Simulation summary

(110) MnCu2In surface (space group Fm-3m, No. 225), 6.5 Å thick
functional: AM05
E_surf: 1.59 J/m^2